| Crystal | Case | Functional | Remark | Result |
|---|---|---|---|---|
| single Ir atom on S-deficient freestanding monolayer 1H-WS<sub>2</sub>, one S atom removed from the top surface | adsorbed from above, 80-atom sheet supercell | r²SCAN+rVV10 | - | HOMO level, with the atom-side vacuum level as zero -5.48 eV; LUMO level, with the atom-side vacuum level as zero -4.95 eV |
| single Hf atom on free-standing pristine h-BN monolayer | landing site, 72 atoms in the sheet supercell | HSE06+rVV10 on r²SCAN+rVV10 geometries | - | HOMO level, with the atom-side vacuum level as zero -4.00 eV; LUMO level, with the atom-side vacuum level as zero -2.07 eV |
| lone antimony adatom on suspended monolayer 1H-MoS<sub>2</sub> with a molybdenum monovacancy | landing site, 80 atoms in the sheet supercell | r²SCAN+rVV10 | - | HOMO level, with the atom-side vacuum level as zero -5.40 eV; LUMO level, with the atom-side vacuum level as zero -4.85 eV |
| one Bi atom on free-standing monolayer 1H-WSe2 with two Se vacancies, one in each face and as close as they can be | where it lands, in a periodic sheet of 79 atoms | r²SCAN+rVV10 | - | HOMO level, with the atom-side vacuum level as zero -5.05 eV; LUMO level, with the atom-side vacuum level as zero -4.71 eV |
| Nb single atom on pristine 1H-phase MoS<sub>2</sub> monolayer, free-standing | landing site, 81 atoms in the sheet supercell | r²SCAN+rVV10 | - | HOMO level, with the atom-side vacuum level as zero -4.54 eV; LUMO level, with the atom-side vacuum level as zero -3.90 eV |
| one Ru atom on free-standing pristine monolayer h-BN, at 2% biaxial tension | where it lands, in a periodic sheet of 72 atoms | r²SCAN+rVV10 | - | HOMO level, with the atom-side vacuum level as zero -4.20 eV; LUMO level, with the atom-side vacuum level as zero -2.76 eV |
| free-standing monolayer 1T-SnS2 with two S vacancies, one in each face and as close as they can be | periodically repeated sheet, 46 atoms in the repeat unit | HSE06+rVV10 on r²SCAN+rVV10 geometries | - | vacuum-referenced HOMO energy -6.42 eV; E<sub>LUMO</sub> vs. vacuum -4.85 eV |
| one K atom on free-standing monolayer h-BN with a six-atom hole (one ring) | landing site, 66 atoms in the sheet supercell | r²SCAN+rVV10 | - | HOMO level, with the atom-side vacuum level as zero -3.91 eV; LUMO level, with the atom-side vacuum level as zero -2.63 eV |
| lone scandium adatom on suspended monolayer 1H-WSe<sub>2</sub> with a tungsten monovacancy | adsorbed from above, 80-atom sheet supercell | r²SCAN+rVV10 | - | HOMO level, with the atom-side vacuum level as zero -4.44 eV; LUMO level, with the atom-side vacuum level as zero -3.96 eV |
| one Ag atom on free-standing 1L 1H-MoS<sub>2</sub> with a 21.8°-misoriented 5-7 tilt boundary with Mo-Mo bonds | landing site, 120 atoms in the sheet supercell | HSE06+rVV10 on r²SCAN+rVV10 geometries | the cell has a second, opposite boundary | HOMO level, with the atom-side vacuum level as zero -5.62 eV; LUMO level, with the atom-side vacuum level as zero -5.00 eV |
| one Ru atom on free-standing pristine monolayer 1H-MoS<sub>2</sub>, at 2% biaxial tension | landing site, 81 atoms in the sheet supercell | r²SCAN+rVV10 | - | HOMO level, with the atom-side vacuum level as zero -5.27 eV; LUMO level, with the atom-side vacuum level as zero -4.63 eV |
| lone Pt adatom on a suspended h-BN sheet, one layer thick, with a tetravacancy of one N and its three neighbours, its 6 edge atoms replaced by O | landing site, 68 atoms in the sheet supercell | r²SCAN+rVV10 | - | HOMO level, with the atom-side vacuum level as zero -5.14 eV; LUMO level, with the atom-side vacuum level as zero -3.53 eV |
| single Pd atom on a freestanding h-BN sheet, one layer thick, with one B atom removed | landing site, 71 atoms in the sheet supercell | HSE06+rVV10 on r²SCAN+rVV10 geometries | - | HOMO level, with the atom-side vacuum level as zero -5.36 eV; LUMO level, with the atom-side vacuum level as zero -3.70 eV |
| one Sr atom on free-standing pristine monolayer 1T-SnS2 | where it lands, in a periodic sheet of 48 atoms | HSE06+rVV10 on r²SCAN+rVV10 geometries | - | HOMO level, with the atom-side vacuum level as zero -4.94 eV; LUMO level, with the atom-side vacuum level as zero -3.79 eV |
| lone silver adatom on suspended monolayer 1H-MoSe<sub>2</sub> with one Mo and three of its coordinating Se atoms missing, cut from the upper surface | adsorbed from above, 77-atom sheet supercell | HSE06+rVV10 on r²SCAN+rVV10 geometries | - | HOMO level, with the atom-side vacuum level as zero -5.52 eV; LUMO level, with the atom-side vacuum level as zero -4.51 eV |
| single W atom on Se-deficient freestanding monolayer GaSe, one Se atom removed from the top surface | adsorbed from above, 63-atom sheet supercell | r²SCAN+rVV10 | - | HOMO level, with the atom-side vacuum level as zero -5.36 eV; LUMO level, with the atom-side vacuum level as zero -4.56 eV |